Computed values

DFT (r2SCAN) gives recoil-free γ-ray resonance absorption by europium-151 in NaEuGdH6 [#143] a Eu isomer shift δ (vs. EuF3) of -9.5 mm/s, a signed quadrupole coupling constant (QCC) of Eu of -1.16 mm/s, a Vzz(Eu) of -0.92 ×10²¹ V/m² and an electric field gradient asymmetry η at the europium nucleus of 0.00. DFT (r2SCAN) predicts that the 151Eu Mössbauer spectrum of LaEuCoH6 [F-43m] has a Eu isomer shift δ (vs. EuF3) of -10.4 mm/s and a signed quadrupole coupling constant (QCC) of Eu of 0.00 mm/s. DFT (r2SCAN) predicts that the 151Eu Mössbauer spectrum of CaEu2NbO6 [P21/c] has a Eu isomer shift δ (vs. EuF3) of -5.8 mm/s. DFT (r2SCAN) gives recoil-free γ-ray resonance absorption by europium-151 in TlEuMnS3 [#11] a Eu isomer shift δ (vs. EuF3) of -7.9 mm/s, a signed quadrupole coupling constant (QCC) of Eu of -4.10 mm/s, a Vzz(Eu) of -3.26 ×10²¹ V/m² and an electric field gradient asymmetry η at the europium nucleus of 0.67. DFT (r2SCAN) predicts that recoil-free γ-ray resonance absorption by europium-151 in PbEuF7 [#4] has a Eu isomer shift δ (vs. EuF3) of 1.9 mm/s. DFT (r2SCAN) gives recoil-free γ-ray resonance absorption by europium-151 in EuCuGa3 [#107] a Eu isomer shift δ (vs. EuF3) of -8.8 mm/s, a signed quadrupole coupling constant (QCC) of Eu of 8.84 mm/s, a Vzz(Eu) of 7.03 ×10²¹ V/m² and an electric field gradient asymmetry η at the europium nucleus of 0.08. DFT (r2SCAN) predicts that recoil-free γ-ray resonance absorption by europium-151 in EuNiAl4Si2 [#123] has a Eu isomer shift δ (vs. EuF3) of -9.5 mm/s, a signed quadrupole coupling constant (QCC) of Eu of 7.50 mm/s, a Vzz(Eu) of 5.97 ×10²¹ V/m² and an electric field gradient asymmetry η at the europium nucleus of 0.00. DFT (r2SCAN) gives recoil-free γ-ray resonance absorption by europium-151 in EuVSi2O7 [#5] a Eu isomer shift δ (vs. EuF3) of -3.6 mm/s. DFT (r2SCAN) gives recoil-free γ-ray resonance absorption by europium-151 in EuNb2V2O11 [#166] a Eu isomer shift δ (vs. EuF3) of -11.2 mm/s, a signed quadrupole coupling constant (QCC) of Eu of -32.02 mm/s, a Vzz(Eu) of -25.5 ×10²¹ V/m² and an electric field gradient asymmetry η at the europium nucleus of 0.07. r²SCAN+rVV10 gives the 151Eu Mössbauer spectrum of C9H6EuN3O7 [P-1] a Eu isomer shift δ (vs. EuF3) of 0.3 mm/s. r²SCAN+rVV10 gives recoil-free γ-ray resonance absorption by europium-151 in C15H13Cl3EuN3O [#2] a Eu isomer shift δ (vs. EuF3) of 0.5 mm/s. DFT (r2SCAN) gives recoil-free γ-ray resonance absorption by europium-151 in EuNi5 [#191] a Eu isomer shift δ (vs. EuF3) of -2.6 mm/s, a signed quadrupole coupling constant (QCC) of Eu of 6.04 mm/s, a Vzz(Eu) of 4.81 ×10²¹ V/m² and an electric field gradient asymmetry η at the europium nucleus of 0.00.